Simulation summary

[r2SCAN+U] MgNiO(OH)F (P3m1) (remark: the magnetic order is undecided): largest atomic moment = 1.68 μB, magnetisation = 0.13 T, lead of parallel spins over the best other order = -65 meV per magnetic atom